First-principles data

Interstitial Co in monoclinic hafnium oxide (spin magnetic moments of 1 and 0 μB in charge states -2 and -3, respectively) was studied in HSE (remark: one charge is never the lowest (negative U); may be a broken-symmetry spin state; the host also self-traps holes; such values missed their lab check), where its spectral width of the emission at T = 0 K (h⁺ capture, initial q = -3) equals 0.45 eV.